Within PET-OMat-S (machine-learned potential), Nb3Cu (P4/nmm) is found to have a lowest optical phonon at the zone centre (negative if imaginary) of 38.54 cm⁻¹.

Within DFT (PBEsol), La3Ag3Si2Ge (P-62m) is found to have a lowest optical phonon at the zone centre (negative if imaginary) of 83.91 cm⁻¹.

Within DFT (PBEsol), BaZnGa2 (Cmcm) is found to have a lowest optical phonon at the zone centre (negative if imaginary) of 58.82 cm⁻¹.

Within r2SCAN meta-GGA, MgHgS2 (P3m1) is found to have a lowest optical phonon at the zone centre (negative if imaginary) of 47.92 cm⁻¹.

Within PET-OMat-S (machine-learned potential), CaWF6 (Fm-3m) is found to have a lowest optical phonon at the zone centre (negative if imaginary) of 28.33 cm⁻¹.

Within MEAM (force field), TiNi3 (R-3m) is found to have a lowest optical phonon at the zone centre (negative if imaginary) of 132.8 cm⁻¹.

RhAl3 (P63/mmc) was studied in DFT-LDA, where its lowest optical phonon at the zone centre (negative if imaginary) equals 88.44 cm⁻¹.

Within MACE-MPA-0 (machine-learned potential), CoNi6Ga (P4/mmm) is found to have a lowest optical phonon at the zone centre (negative if imaginary) of 136.3 cm⁻¹.

Within DFT (PBEsol), FeCo8 (I4/mmm) is found to have a lowest optical phonon at the zone centre (negative if imaginary) of 172.9 cm⁻¹.

Within DFT (PBEsol), LiZrNiIn (P4/nmm) is found to have a lowest optical phonon at the zone centre (negative if imaginary) of 68.76 cm⁻¹.

Na2CdGeO4 (I-4) was studied in MACE-MPA-0 (machine-learned potential), where its lowest optical phonon at the zone centre (negative if imaginary) equals 121.5 cm⁻¹.

Within SevenNet-0 (machine-learned potential), CaYB2O6 (R-3) is found to have a lowest optical phonon at the zone centre (negative if imaginary) of 117.3 cm⁻¹.